DFT results

Q: What does DFT-HSE06 give for the (110) surface of AgNbHf₂ [P4/mmm] (7.1 Å slab) (remark: doubtful)?
A: The average DOS within approximately ±0.2 eV of the Fermi level is 1.033 states/eV per atom.